Simulation summary

Within N12, the (110) surface plane of AuRuTa in I4mm (4.7 Å film) is found to have a surface energy σ of 1.95 J/m². The (001) surface plane of Pd2PtZr in Cmcm (6.9 Å film) was studied in DFT-r2SCAN, where its surface energy σ equals 1.68 J/m². The (100) surface plane of UO3 in P212121 (10.4 Å film) was studied in SevenNet-l3i5 (machine-learned potential), where its surface energy σ equals 0.58 J/m². Within SOGGA, the (10-10) surface plane of V5Nb in P-3m1 (3.7 Å film) (remark: doubtful: it includes the strain energy of another functional's geometry) is found to have a surface energy σ of 3.00 J/m².